{"formula": "AlGa2BP4", "sg": "R3m, no. 160", "case": "fixed Ga2AlBAs4 cell", "xc": "LDA", "calculated E_gap [eV]": 0.7}